Task: estimate the HSEsol result for CoPtCu5 (R3m).
Answer: computed electronic band gap 0.00 eV

Q: What does HSE06+D3 give for C20H16Br2 (P-1) (+0.8% biaxial strain in the (001) plane)?
A: The computed smallest valence-to-conduction band gap at the same k-point is 4.358 eV, the elastic strain energy is -0.030 meV atom⁻¹ and the average in-plane stress (tensile positive) is -0.002 GPa.

Task: estimate the BEEF-vdW result for NbRuN (P4/nmm).
Answer: density of states N(E) averaged over approximately E_F ± 0.2 eV 0.731 states/eV per atom, arithmetic mean of the Voigt and Reuss shear moduli 144.0 GPa, VRH Young's modulus 366.8 GPa, C11 474.8 GPa, C12 230.5 GPa and C13 164.5 GPa

Task: estimate the hybrid DFT (HSE06) result for HfPdCu (I4mm) (-1% biaxial strain in the (110) plane).
Answer: density of states N(E) averaged over approximately E_F ± 0.2 eV 0.282 states/eV per atom, ⟨v_F⟩ 6.593 10⁵ m/s, elastic strain energy 3.617 meV atom⁻¹ and average in-plane stress (tensile positive) -3.730 GPa

Q: What does DFT (r2SCAN) give for VNbS2Se2 (P-3m1)?
A: The magnetic moment per atom is 0.20 μB per atom.

Task: estimate the MACE-MPA-0 (machine-learned potential) result for CaCuSbTe3 (P21/m) (remark: doubtful: it relaxed to a cell whose proportions differ from the given one's by over 8%; without LO-TO splitting).
Answer: top zone-centre optical mode 162 1/cm

Q: What does DFT (PBEsol) give for Cd3S2Te (Cm) (+3% biaxial strain in the (001) plane)?
A: The conduction-band effective mass is 0.08 m_e.

Q: What does SevenNet-l3i5 (machine-learned potential) give for Ca2ZrSnO6 (Pmm2)?
A: The ΔE_f is -2.61 eV/atom.

Q: What does HISS give for RbCl2 (I4/mmm) (+3% biaxial strain in the (110) plane)?
A: The computed smallest valence-to-conduction band gap at the same k-point is 5.232 eV, the elastic strain energy is 4.175 meV atom⁻¹ and the average in-plane stress (tensile positive) is 0.535 GPa.

Task: estimate the DFT (r2SCAN) result for Ba3PtPd8 (R-3m).
Answer: cell volume per atom 20.4 Å^3/atom

Q: What does DFT-LDA give for LuOBr (Pmmn)?
A: The computed smallest valence-to-conduction band gap at the same k-point is 4.172 eV.

Q: What does MS-PBEl give for HfNbAg (I4mm)?
A: The cell volume per atom is 18.7 Å^3/atom.